trigonal Mo2SSeTe2 (No. 156), neutral vacancy on the selenium sublattice (site 1 of 2), 36-atom cell, from the pure elements | LDA (remark: doubtful: it includes the strain energy of another functional's geometry) | E_f 3.47 eV
Al4Sb3As (P-43m), neutral O interstitial, 32-atom cell, from the pure elements | MACE-MPA-0 (machine-learned potential) | E_f -2.30 eV
tetragonal CeLaSb2Te2 (No. 99), neutral lanthanum on the cerium site, 24-atom cell, from the pure elements | PBEsol | E_f -0.48 eV
InAlSb2 (P3m1), neutral Al-on-In antisite, 36-atom cell, from the pure elements | r2SCAN (remark: doubtful: it includes the strain energy of another functional's geometry) | E_f -0.13 eV
monoclinic Al4SnO8 (No. 12), neutral vacancy on the aluminum sublattice (4-fold site), 26-atom cell, from the pure elements | MACE-MPA-0 (machine-learned potential) | E_f 11.97 eV
Sr2MgWO6 (I4/m), neutral W-on-Mg antisite, 40-atom cell, from the pure elements | r²SCAN+D3(BJ)-ATM (remark: doubtful) | E_f 4.52 eV
hexagonal WMoO2S2 (No. 187), neutral vacancy on the tungsten sublattice, 24-atom cell, from the pure elements | PBE+D3(BJ) | E_f 5.80 eV
orthorhombic Sn3SiO8 (No. 65), neutral vacancy on the tin sublattice (site 2 of 2), 24-atom cell, from the pure elements | PBEsol (remark: doubtful: it includes the strain energy of another functional's geometry) | E_f 10.26 eV
monoclinic Sn3GeO8 (No. 10), neutral germanium on the tin site (site 1 of 2), 24-atom cell, from the pure elements | PBEsol | E_f 0.30 eV
tetragonal GeSi3 (No. 115), neutral oxygen interstitial, 32-atom cell, Ge-rich | PBEsol (remark: doubtful) | E_f -2.54 eV
trigonal TaGe2 (No. 153), neutral carbon interstitial, 27-atom cell, Ta-rich | rev-vdW-DF2 (remark: doubtful: it includes the strain energy of another functional's geometry) | E_f 3.58 eV
monoclinic Cd4ZnSe4Te (No. 8), neutral vacancy on the selenium sublattice (site 4 of 4), 30-atom cell, from the pure elements | PET-OMat-S+D3(BJ) (machine-learned potential) | E_f 2.80 eV